Crystal & System & Method & Distance between the Ta and O atoms whose bond is broken in the reaction [angstrom] & Ta-O Mayer bond order (bond broken by the reaction) & Distance between the H and Cl atoms whose bond is broken in the reaction [angstrom] & H-Cl Mayer bond order (bond broken by the reaction) & Ta–Cl distance (bond formed in the reaction) [angstrom] & MBO(Ta–Cl) for the bond formed during the reaction \\
\hline
reactant complex (RC) of the protolysis Ta(CH$_3$O)$_5$(g) + HCl(g) → Ta(CH$_3$O)$_4$Cl(g) + CH$_3$OH(g) & singlet & ωB97X-D3(BJ) & 1.96 & 0.89 & 1.32 & 0.89 & 4.06 & 0.04 \\